Calculated properties

Crystal & Space group & Theory & Voigt–Reuss–Hill shear modulus [GPa] & Hill-averaged Young's modulus [GPa] & Highest Γ-point phonon frequency of the simulation cell [1/cm] \\
\hline
MgIn2Sn intermetallic & Cmmm & PET-OMat-S (machine-learned potential) & 8.42 & 23.62 & 162.4 \\